DFT results

Crystal & Symmetry & Case & Method & Electron work function [eV] \\
\hline
CuGeP$_2$ & - & film with its surfaces parallel to the (110) planes, thickness ≈ 8 Å, indices referred to the ordered cell & LDA & 5.19 \\
Cu$_3$In & #139 & (100) surface, 9.5 Å thick layer & BEEF-vdW & 4.52 \\